Calculated properties

crystal; space group; case; method; volume [Å³/atom]
hexagonal Mo2P3; No. 187; +1.5% (0001) biaxial strain; revTPSS; 15.7